Formula  Space group  Case  Functional  Remark  Result
FeCo$_{5}$Al$_{4}$  P4/mmm, tetragonal  (110) surface plane  BEEF-vdW, on RPBE's structures  -  adsorption energy ΔE_H calculated with the BEEF-vdW functional -0.53 eV; BEEF-vdW adsorption energy of CH$_{3}$ 0.50 eV; ΔΔE_ads(H − CH$_{3}$) from DFT with BEEF-vdW -1.02 eV
W$_{2}$Al  P-3m1, trigonal  (01-11) surface plane, slab: large  BEEF-vdW, on RPBE's structures  -  adsorption energy ΔE_H calculated with the BEEF-vdW functional -0.57 eV
Ta4Ni2N  Fd-3m  (111) surface  BEEF-vdW, on RPBE's structures  -  adsorption energy ΔE_H calculated with the BEEF-vdW functional -0.88 eV
isoferroplatinum (FePt$_{3}$)  -  (111) surface plane  BEEF-vdW, on RPBE's structures  -  adsorption energy ΔE_H calculated with the BEEF-vdW functional -0.26 eV; adsorption energy ΔE_O calculated with the BEEF-vdW functional 0.74 eV; E$_{ads}$(H) − E$_{ads}$(O) (BEEF-vdW) -1.01 eV
FeIr$_{3}$  Pm-3m, cubic  (111) surface plane  BEEF-vdW, on RPBE's structures  -  adsorption energy ΔE_H calculated with the BEEF-vdW functional -0.28 eV; adsorption energy ΔE_O calculated with the BEEF-vdW functional 0.34 eV; E$_{ads}$(H) − E$_{ads}$(O) (BEEF-vdW) -0.61 eV
eta-Hf$_{3}$N$_{2}$  R-3m, rhombohedral  (01-15) surface plane  BEEF-vdW, on RPBE's structures  -  adsorption energy ΔE_H calculated with the BEEF-vdW functional -1.27 eV
bismuth copper oxysulfide (BiCuOS)  P4/nmm, tetragonal  (102) surface plane, slab: large  BEEF-vdW, on RPBE's structures  -  adsorption energy ΔE_H calculated with the BEEF-vdW functional 0.43 eV; BEEF-vdW adsorption energy of CH$_{3}$ 0.67 eV; ΔΔE_ads(H − CH$_{3}$) from DFT with BEEF-vdW -0.24 eV
Mn$_{3}$Fe  Pmmm, orthorhombic  (110) surface plane  BEEF-vdW, on RPBE's structures  relaxed again into space group P4/mmm  adsorption energy ΔE_H calculated with the BEEF-vdW functional -0.44 eV; adsorption energy ΔE_N calculated with the BEEF-vdW functional -1.10 eV; E$_{ads}$(H) − E$_{ads}$(N) (BEEF-vdW) 0.66 eV